Simulation summary

Ru(CO)3 adsorbed on the Al/Ru-terminated RuAl(110) surface by rev-vdW-DF2 -> nearest surface Al distance from adsorbate Ru 2.46 Å, shortest bond from adsorbate Ru to surface Ru 2.72 Å, nearest surface Ru distance from adsorbate C 1.99 Å, nearest surface Al distance from adsorbate C 2.29 Å, nearest surface Ru distance from adsorbate O 2.27 Å, r_max(Ru–C), adsorbate-internal bonds 2.43 Å